Calculated properties

At the DFT-HSE06 level, Sc on Hf's site next to Si on Hf's site in monoclinic HfO2 (P21/c) (charge 0, spin 1/2, about C1 symmetry, nucleus: Hf with 7 O at 2.03 to 2.25 Å, 2.21 Å from the atom with the most spin) (remark: a lower, rearranged state exists; the isotropic part lacks core polarization) shows an isotropic hyperfine coupling constant of ¹⁷⁷Hf of -22.2 MHz and a ¹⁷⁷Hf dipolar HFC A_dip (A∥ = A_iso + 2A_dip) of -0.69 MHz.